- monoclinic YSc2AlN4 [P2, monoclinic]: PBE unit-cell parameter a 5.494 Å, b-axis length 6.582 Å, unit-cell parameter c 5.505 Å
- tetragonal HfZr2TiO8 [I-4, tetragonal]: PBE unit-cell parameter a 5.059 Å, unit-cell parameter c 10.54 Å
- monoclinic Sc3InAl2N6 [C2/m, monoclinic]: PBEsol unit-cell parameter a 13.41 Å, b-axis length 3.118 Å, unit-cell parameter c 6.177 Å, theoretical density 5.099 g/cc, mean NN distance 2.115 Å, mean bond length at the In site for 6-fold coordination 2.244 Å
- trigonal ZrTa2C3 [P-3m1, trigonal], point defect B_C (next to 6 Ta), 16.7% B: PBE unit-cell parameter a 3.227 Å, unit-cell parameter c 7.923 Å, ⟨dNN⟩ (dopant site, 6-fold coordination) 2.286 Å, change in cell volume per atom 1.394 %